First-principles data

Task: estimate the PET-OMat-S+D3(BJ) (machine-learned potential) result for a neutral Se-on-Cd antisite (Se_Cd) in tetragonal Cd2SSe (space group P-4m2) (32-atom host supercell, chemical potentials taken from the elemental phases).
Answer: formation energy 2.66 eV

Task: estimate the DFT (PBE) result for the trigonal Cd3Se2Te(11-20) surface (space group P3m1) (6.7-Å-thick slab).
Answer: electron affinity 4.11 eV

Q: What does r2SCAN+rVV10 give for the B19 MoPt(001) surface (9.8-Å-thick slab)?
A: The theoretical band gap is 0.00 eV.

When Si (Fd-3m) is measured, the work function is 4.8 eV (single crystal, (001) face, clean 2x1 reconstructed surface, doping below 1e18 cm-3, photoemission yield spectroscopy).
Q: What does DFT (PBEsol) give for the β-tin Si(001) surface (16.5-Å-thick slab)?
A: The work function is 4.38 eV.

In experiments on bulk AlP (zincblende, F-43m), the smallest direct gap is 3.63 eV (4 K, optical).
Task: estimate the PBE0@PBE result for the wurtzite AlP(11-20) surface (11.7-Å-thick slab).
Answer: theoretical smallest direct gap 3.250 eV

Q: What does r2SCAN meta-GGA give for the (001) surface of W2Mo5 (space group C2/m) (5.2 Å film)?
A: The work function is 3.85 eV.

Q: What does PBEsol+U give for a neutral missing O atom (V_O) (site 3 of 3) in Ruddlesden–Popper Sr3Ti2O7 (24-atom host supercell) (remark: doubtful)?
A: The net spin moment of the cell is 0.271 μB and the largest spin moment on one atom is 0.049 μB.

Q: What does SevenNet-0 (machine-learned potential) give for tetragonal SrPbZrHfO6 (space group I-4)?
A: The volume is 14.3 Å³ per atom.

Q: What does MACE-MPA-0 (machine-learned potential) give for the trigonal SnGe2Se2Te(11-20) surface (space group P3m1) (6.2-Å-thick slab)?
A: The surface energy is 0.32 J/m².

Q: What does r2SCAN meta-GGA give for As at the Se position (As_Se) (site 1 of 2) in monoclinic Cd5S3Se2 (space group Cm) (1 out of 6) (remark: doubtful: the moment doesn't fit the electron count, so bands are partly filled on this k-mesh)?
A: The theoretical widest gap near the Fermi level is 0.714 eV and the theoretical gap between filled and empty levels is 0.000 eV.

Q: What does PBE+rVV10L give for hexagonal LiHg3 (space group P63/mmc) (at a (0001) biaxial strain of +1.2%)?
A: The density of states within about 0.4 eV of the Fermi level is 0.290 states/eV per atom.

Q: What does PBE+D3 give for a film, in (001) orientation, of SiO2 (about 9 Å thick, with tellurium in place of the outermost oxygen)?
A: The electron affinity is 4.05 eV.